DFT results

We ran transition-state theory on r2SCAN+rVV10 (no better than guessing on published processes) on the initial uptake of bis(cyclopentadienyl)ruthenium after the inhibitor butylphosphonic acid (100 Pa; a layer with a one-molecule gap in each cell wherever it stays) on bare Ru(0001) versus amorphous SiO2 with 4.1 OH per nm² (precursor at 10 Pa) (remark: this method missed its lab check on sticking probabilities; first steps on ideal surfaces, not a film's selectivity; one patch of a glass that a learned potential made; the slab has a lower form; this approach missed its lab check on selectivity; uptake on Ru(0001) is rough) and found that its log10[uptake rate on Ru(0001) / uptake rate on SiO₂] at 150 °C is -0.4 and its log10[uptake rate on Ru(0001) / uptake rate on SiO₂] at 250 °C is -0.2.